| Formula | Method | Remark | Result |
|---|---|---|---|
| single Au adatom at a close-packed step of W(110) | transition-state theory on PBEsol with r2SCAN+rVV10's prefactor | the same calculation in r2SCAN+rVV10 missed its lab check on barriers | ledge-diffusion hop rate per path along the step bottom at 25 °C 2.1e+07 s⁻¹; ledge-diffusion hop rate per path along the step bottom at 100 °C 1.9e+08 s⁻¹; ledge-diffusion hop rate per path along the step bottom at 250 °C 2.3e+09 s⁻¹; ledge-diffusion hop rate per path along the step bottom at 400 °C 9e+09 s⁻¹ |
| reaction Pt(MeCp)(CH3)3(g) + 9 HCOOH(g) → Pt(s) + 18 CO(g) + 17 H2(g) | r2SCAN+rVV10//rev-vdW-DF2 | this method missed its lab check, putting depositions too far uphill | E_elec(products) − E_elec(reactants) 24.20 eV; free energy of reaction, ΔGr, at 200 °C and a partial pressure of 1 bar for each gas 3.87 eV; free energy of reaction, ΔGr, at 300 °C and a partial pressure of 1 bar for each gas 0.52 eV; free energy of reaction, ΔGr, at 400 °C and a partial pressure of 1 bar for each gas -2.87 eV |